Computed values

Calculations on an isolated Cu adatom on one Co layer pseudomorphic with Ru(0001) with transition-state theory on r2SCAN+rVV10 with PBEsol's prefactor (remark: not checked against measurements; a lower site may have been missed; the program warned about an electronic state; the added element's arrangement is assumed) yield an adatom hop rate per path along the easy diffusion direction at 25 °C of 4.6e+10 s⁻¹ and an adatom hop rate per path along the easy diffusion direction at 100 °C of 1e+11 s⁻¹.